Compound	Space group	Functional	Abbe number
KBrF	I4/mmm	r2SCAN+rVV10 shifted to the HSE06 gap	20
SrHgCl₆	P1̄	r2SCAN+rVV10 shifted to the HSE06 gap	9.5
C14H26N4	P-1	r2SCAN+rVV10 shifted to the HSE06 gap	11
K₂ThBr₈	C2/m	r2SCAN+rVV10 shifted to the HSE06 gap	12
C16H20N2O8	P-1	r2SCAN+rVV10 shifted to the HSE06 gap	3.4
C13H12F3N5	P-1	r2SCAN+rVV10 shifted to the HSE06 gap	12
Sr₂MgZn₂Sn₂(PO₄)₄	P1	r2SCAN shifted to the HSE06 gap	4.6
C₁₈H₁₆N₂O₄	P1̄	r2SCAN+rVV10 shifted to the HSE06 gap	9.6
C30H28S2	P-1	r2SCAN+rVV10 shifted to the HSE06 gap	3.7
C16H20S2Si2	P21/c	r2SCAN+rVV10 shifted to the HSE06 gap	5.5
C₁₇H₁₅N₃OS	P1̄	r2SCAN+rVV10 shifted to the HSE06 gap	7.2
C₁₆H₁₂CdN₁₀O₆	P1̄	r2SCAN+rVV10 shifted to the HSE06 gap	9.9
C19H16F4O	P-1	r2SCAN+rVV10 shifted to the HSE06 gap	10
C18H14F2N2Si	P-1	r2SCAN+rVV10 shifted to the HSE06 gap	6.5
C₁₁H₁₀ClNO₃	P2₁	r2SCAN+rVV10 shifted to the HSE06 gap	12
C₄H₂Cl₂N₂S	P2₁/c	r2SCAN+rVV10 shifted to the HSE06 gap	8.9
C10H11NO2S	P-1	r2SCAN+rVV10 shifted to the HSE06 gap	11
C₁₀H₈N₂O	P1̄	r2SCAN+rVV10 shifted to the HSE06 gap	9.2
TiOF₂	P4/mmm	r2SCAN shifted to the HSE06 gap	16
C₁₀H₁₂N₂O₂	P1̄	r2SCAN+rVV10 shifted to the HSE06 gap	11
C₁₂H₁₂ClFN₂O₃	P1̄	r2SCAN+rVV10 shifted to the HSE06 gap	5.8
KAlBr₆	P1	r2SCAN+rVV10 shifted to the HSE06 gap	13
C15H9ClO2	P-1	r2SCAN+rVV10 shifted to the HSE06 gap	7.9
C₁₄H₁₀FNOS	P1̄	r2SCAN+rVV10 shifted to the HSE06 gap	10